[LAK on r2SCAN geometries] a-InGaZnO₄, O vacancy holding two H (charge +1; as two H on metals; the missing O was bonded to 3 In and 1 Zn; nearest metals Zn at 1.7 Å, In at 2.3 Å, In at 2.3 Å, In at 2.5 Å and Zn at 3.0 Å) (remark: not checked against measurements; a learned potential made the glass; the structure isn't a minimum in HSE06; this form is never the stable one in HSE06): root-mean-square width of the entire electron spin resonance spectrum arising from indium, gallium and hydrogen hyperfine interactions = 19.1 mT, standard deviation of the full EPR spectrum due to In, Ga and H hyperfine splittings excluding the largest-contributing nucleus = 15.2 mT, spin participation ratio (as a fraction of a cell of about 170 atoms) = 0.051
[HSE06 on r2SCAN geometries] amorphous Ga-Zn-O with Ga:Zn = 1:1, O vacancy holding one H (charge 0; as H on metal; the missing O was bonded to 2 Ga and 1 Zn; nearest metals Ga at 1.6 Å, Ga at 1.9 Å, Zn at 2.5 Å, Zn at 3.0 Å and Zn at 3.3 Å) (remark: not checked against measurements; a learned potential made the glass; this form is never the stable one in HSE06): root-mean-square width of the entire electron spin resonance spectrum arising from indium, gallium and hydrogen hyperfine interactions = 84.6 mT, standard deviation of the full EPR spectrum due to In, Ga and H hyperfine splittings excluding the largest-contributing nucleus = 8.3 mT, spin participation ratio (as a fraction of a cell of about 160 atoms) = 0.037
[HSE06 on r2SCAN geometries] a-Ga₂O₃, O vacancy (charge +1; the missing O was bonded to 3 Ga; nearest metals Ga at 1.7 Å, Ga at 2.5 Å, Ga at 2.6 Å, Ga at 3.6 Å and Ga at 3.6 Å) (remark: not checked against measurements; a learned potential made the glass; this form is never the stable one in HSE06): root-mean-square width of the entire electron spin resonance spectrum arising from indium, gallium and hydrogen hyperfine interactions = 179.6 mT, standard deviation of the full EPR spectrum due to In, Ga and H hyperfine splittings excluding the largest-contributing nucleus = 4.3 mT, spin participation ratio (as a fraction of a cell of about 180 atoms) = 0.015
[LAK on r2SCAN geometries] amorphous In-Ga-O with In:Ga = 1:1, O vacancy (charge +1; the missing O was bonded to 3 In; nearest metals In at 2.0 Å, In at 2.0 Å, In at 2.4 Å, Ga at 3.2 Å and In at 3.5 Å) (remark: not checked against measurements; a learned potential made the glass; this form is never the stable one in HSE06): root-mean-square width of the entire electron spin resonance spectrum arising from indium, gallium and hydrogen hyperfine interactions = 242.3 mT, standard deviation of the full EPR spectrum due to In, Ga and H hyperfine splittings excluding the largest-contributing nucleus = 136.5 mT, spin participation ratio (as a fraction of a cell of about 180 atoms) = 0.061